At the DFT-HSE06 level, an Au_Si center in 4H-silicon carbide (4H polytype, charge +1, spin 1, on the hexagonal site of Si, about Cs symmetry, nucleus: Si with 4 C at 1.86 to 1.88 Å, 1.86 Å from the atom with the most spin, mean of 2 alike) (remark: the ground state is unsure; the isotropic part lacks core polarization) shows an A_iso(²⁹Si) of 8.19 MHz and an A_dip(²⁹Si) (A∥ = A_iso + 2A_dip) of -0.20 MHz.
According to DFT-HSE06, the (Ti_Hf + Y_Hf) complex in hafnium orthosilicate (space group #141) (charge 0, spin 1/2, about C1 symmetry, nucleus: Si with 4 O at 1.58 to 1.67 Å, 1.67 Å from the atom with the most spin) (remark: the isotropic part lacks core polarization) has an A_iso(²⁹Si) of 18.6 MHz and an A_dip(²⁹Si) (A∥ = A_iso + 2A_dip) of -0.76 MHz.